First-principles data

## monoclinic InAlGa₄Sc₂O₁₂ [#5], uniaxial [100] strain of +2%
r2SCAN results
calculated minimum vertical band gap: 3.492 eV

## orthorhombic Ir₃Pd₃PtFe [#25]
SevenNet-0 (machine-learned potential) results
volume per atom: 14.5 Å^3/atom

## NiCo6Ag [P4/mmm], at 9 GPa
HSE06 results
calculated bandgap: 0.00 eV

## hexagonal Cu₄Ti₃SiGe [#174]
PET-OMAD-S (machine-learned potential) results
remark: without LO-TO splitting
highest optical phonon frequency at Γ: 374 1/cm

## cubic SnK₂Cl₆, uniaxial [110] strain of -2.25%
PBEsol results
strain energy: 1.335 meV per atom
tension-positive uniaxial stress: -0.567 GPa

## MoCo2Al [Fm-3m], spins 90° spiral
PBEsol results
mean distance to the closest neighbouring atom: 2.518 angstrom

## rhombohedral Pb₂ZnFeO₆ [#146], uniaxial [0001] strain of +3%
PBEsol+DMFT results
calculated bandgap: 0.00 eV

## orthorhombic HfGeO₄ [#65]
SevenNet-0 (machine-learned potential) results
remark: without LO-TO splitting
highest optical phonon frequency at Γ: 767 1/cm

## orthorhombic AgMg₂H₅ [#63]
HSE06 results
calculated bandgap: 1.99 eV

## MgCdMn2Te4 [R3m]
PBEsol results
remark: not the ground state
C44: 10.11 GPa
largest atomic spin magnetic moment: 4.436 μ_B
Hill-averaged Poisson ratio: 0.369
vL (polycrystal): 3.376 km/s
transverse sound velocity vt of the polycrystalline aggregate: 1.540 km/s
Debye temperature (elastic): 162.5 K

## trigonal AlIn₃Sc₂N₆ [#156], biaxially strained by +1.2% in the (0001) plane
PBEsol results
volume per atom: 11.6 Å^3/atom

## tetragonal In₃Sc₄N₇ [#139]
HSE06 results
calculated bandgap: 1.53 eV

## orthorhombic ordered TiSi₀.₅Ge₀.₅ [#26]
PET-OMat-S (machine-learned potential) results
formation energy from the elements: -0.67 eV per atom

## monoclinic IrGeTe₄ [#10]
r²SCAN+rVV10 results
volume per atom: 25.5 Å^3/atom

## rock-salt ZnO, uniaxial [001] strain of -1.5%
sX-LDA results
calculated bandgap: 2.98 eV
expt.: unstrained ZnO (phase not stated): band gap 3.35 eV (bulk literature value)

## tetragonal Al₄CN₂Se [#121]
MS2 results
remark: doubtful
hole eff. mass (directional harmonic avg.): 0.735 m0